Computed values

compound & space group & case & functional & result \\
\hline
YGaI4 & #12 & - & r2SCAN+rVV10 & computed band gap 1.36 eV \\
Fe2NiZnN & P4/mmm & neutral Ni vacancy, 30-atom cell & DFT-r2SCAN & mean outward shift of the defect site's first shell of neighbours 0.001 Å; largest shift of a host atom 0.047 Å \\